Calculated properties

Q: What does PBEsol+DMFT give for molybdenum monoboride (MoB) in No. 141 ([110]–[001] shear strain: +2.25%)?
A: The largest lasting moment of a d shell in the paramagnet is 0.056 μB, the largest instantaneous moment of a d shell is 1.716 μB and the mass enhancement of the quasiparticles is 1.081.

Task: estimate the PBEsol+DMFT result for RhSn₂ in No. 225 (in the PtSn₂ lattice).
Answer: largest lasting moment of a d shell in the paramagnet 0.000 μB, largest instantaneous moment of a d shell 1.125 μB and mass enhancement of the quasiparticles 1.035

Q: What does PBEsol+DMFT give for WC-type niobium(III) nitride in No. 187 ([11-20]–[0001] shear strain: +2.4%)?
A: The largest lasting moment of a d shell in the paramagnet is 0.000 μB and the largest instantaneous moment of a d shell is 1.568 μB.

Task: estimate the PBEsol+DMFT result for Hf2PdIn in P4/mmm.
Answer: largest lasting moment of a d shell in the paramagnet 0.017 μB, largest instantaneous moment of a d shell 0.821 μB and mass enhancement of the quasiparticles 1.006

Q: What does PBEsol+DMFT give for B2 TiRu in No. 221?
A: The largest lasting moment of a d shell in the paramagnet is 0.022 μB, the largest instantaneous moment of a d shell is 1.556 μB and the mass enhancement of the quasiparticles is 1.115.

Task: estimate the PBEsol+DMFT result for V₂GeN in No. 194 (in the Ti₂GeN lattice).
Answer: largest lasting moment of a d shell in the paramagnet 0.391 μB, largest instantaneous moment of a d shell 1.893 μB and mass enhancement of the quasiparticles 1.438

Q: What does PBEsol+DMFT give for ZrNi₂Zn₃ in No. 191?
A: The largest lasting moment of a d shell in the paramagnet is 0.066 μB, the largest instantaneous moment of a d shell is 0.966 μB and the mass enhancement of the quasiparticles is 1.147.

Q: What does PBEsol+DMFT give for LaCrSi₂ in No. 63 (remark: not the ground state)?
A: The largest lasting moment of a d shell in the paramagnet is 3.158 μB and the largest instantaneous moment of a d shell is 3.504 μB.

Task: estimate the PBEsol+DMFT result for MgTaRh2 in P4/mmm.
Answer: largest lasting moment of a d shell in the paramagnet 0.053 μB, largest instantaneous moment of a d shell 1.157 μB and mass enhancement of the quasiparticles 1.056

Task: estimate the PBEsol+DMFT result for LaRhAl₄Si₂ in No. 123 (in the SrRhAl₄Si₂ lattice).
Answer: largest lasting moment of a d shell in the paramagnet 0.000 μB, largest instantaneous moment of a d shell 1.079 μB and mass enhancement of the quasiparticles 1.003

Task: estimate the PBEsol+DMFT result for ZrTiZn₄ in No. 216 (+2.25% (001) biaxial strain, out-of-plane dimension fixed).
Answer: largest lasting moment of a d shell in the paramagnet 1.183 μB, largest instantaneous moment of a d shell 2.000 μB and mass enhancement of the quasiparticles 1.731

Task: estimate the PBEsol+DMFT result for NiTeSe in No. 156 (in the PdTeSe lattice).
Answer: largest lasting moment of a d shell in the paramagnet 0.080 μB, largest instantaneous moment of a d shell 1.047 μB and mass enhancement of the quasiparticles 1.179

Task: estimate the PBEsol+DMFT result for HfZr₂VN₄ in No. 10 (in the HfZr₂TaN₄ lattice).
Answer: largest lasting moment of a d shell in the paramagnet 1.950 μB and largest instantaneous moment of a d shell 2.425 μB

Q: What does PBEsol+DMFT give for NbRhSi in F-43m?
A: The largest lasting moment of a d shell in the paramagnet is 0.037 μB and the largest instantaneous moment of a d shell is 1.708 μB.

Task: estimate the PBEsol+DMFT result for Y₂NiIn in No. 123.
Answer: largest lasting moment of a d shell in the paramagnet 0.075 μB, largest instantaneous moment of a d shell 1.006 μB and mass enhancement of the quasiparticles 1.094

Task: estimate the PBEsol+DMFT result for TiSi2O6 in P-31m.
Answer: largest lasting moment of a d shell in the paramagnet 0.000 μB and largest instantaneous moment of a d shell 1.121 μB

Q: What does PBEsol+DMFT give for TiSi₂C₃ in No. 119?
A: The largest lasting moment of a d shell in the paramagnet is 0.048 μB and the largest instantaneous moment of a d shell is 1.441 μB.

Q: What does PBEsol+DMFT give for Ca₂MnAg₃Ge₄ in No. 21?
A: The largest lasting moment of a d shell in the paramagnet is 3.438 μB and the largest instantaneous moment of a d shell is 3.599 μB.

Q: What does PBEsol+DMFT give for NiZnTe in F-43m?
A: The largest lasting moment of a d shell in the paramagnet is 0.039 μB, the largest instantaneous moment of a d shell is 0.885 μB and the mass enhancement of the quasiparticles is 1.177.

Q: What does PBEsol+DMFT give for TiAu₃ in No. 123?
A: The largest lasting moment of a d shell in the paramagnet is 0.435 μB, the largest instantaneous moment of a d shell is 1.688 μB and the mass enhancement of the quasiparticles is 1.353.

Q: What does PBEsol+DMFT give for NbIr₂Ga in No. 139?
A: The largest lasting moment of a d shell in the paramagnet is 0.091 μB, the largest instantaneous moment of a d shell is 1.652 μB and the mass enhancement of the quasiparticles is 1.050.

Q: What does PBEsol+DMFT give for dicobalt silicide (Co₂Si) in No. 225?
A: The largest lasting moment of a d shell in the paramagnet is 0.252 μB, the largest instantaneous moment of a d shell is 1.378 μB and the mass enhancement of the quasiparticles is 1.510.

Q: What does PBEsol+DMFT give for MoGa₂Al in No. 139?
A: The largest lasting moment of a d shell in the paramagnet is 0.395 μB, the largest instantaneous moment of a d shell is 1.755 μB and the mass enhancement of the quasiparticles is 1.270.

Q: What does PBEsol+DMFT give for CaRh₂Ge₂ in No. 139?
A: The largest lasting moment of a d shell in the paramagnet is 0.000 μB, the largest instantaneous moment of a d shell is 1.160 μB and the mass enhancement of the quasiparticles is 1.054.

Q: What does PBEsol+DMFT give for CdCo₃O₄ in No. 160 (remark: not the ground state)?
A: The largest lasting moment of a d shell in the paramagnet is 2.857 μB and the largest instantaneous moment of a d shell is 2.882 μB.

Q: What does PBEsol+DMFT give for dititanium nitride (Ti₂N) in No. 164?
A: The largest lasting moment of a d shell in the paramagnet is 0.145 μB, the largest instantaneous moment of a d shell is 1.540 μB and the mass enhancement of the quasiparticles is 1.190.

Q: What does PBEsol+DMFT give for RbCu4P3 in R-3m?
A: The largest lasting moment of a d shell in the paramagnet is 0.008 μB, the largest instantaneous moment of a d shell is 0.436 μB and the mass enhancement of the quasiparticles is 1.003.

Q: What does PBEsol+DMFT give for Co₄Ga₃Ge in No. 123?
A: The largest lasting moment of a d shell in the paramagnet is 0.309 μB, the largest instantaneous moment of a d shell is 1.374 μB and the mass enhancement of the quasiparticles is 1.571.

Q: What does PBEsol+DMFT give for Sc₂TiInO in No. 123?
A: The largest lasting moment of a d shell in the paramagnet is 0.545 μB, the largest instantaneous moment of a d shell is 1.692 μB and the mass enhancement of the quasiparticles is 1.405.

Q: What does PBEsol+DMFT give for Na₂NiZnO₄ in No. 10 (+1.2% uniaxial deformation along [100])?
A: The largest lasting moment of a d shell in the paramagnet is 0.285 μB, the largest instantaneous moment of a d shell is 1.218 μB and the mass enhancement of the quasiparticles is 1.241.

Task: estimate the PBEsol+DMFT result for MgNi₂AsP in No. 42.
Answer: largest lasting moment of a d shell in the paramagnet 0.043 μB, largest instantaneous moment of a d shell 0.953 μB and mass enhancement of the quasiparticles 1.192

Task: estimate the PBEsol+DMFT result for PdTeSe in No. 31.
Answer: largest lasting moment of a d shell in the paramagnet 0.046 μB, largest instantaneous moment of a d shell 0.831 μB and mass enhancement of the quasiparticles 1.054